Simulation summary

Within DFT (PBEsol), HfTaNb (space group P3m1) is found to have a bulk modulus of 159 GPa.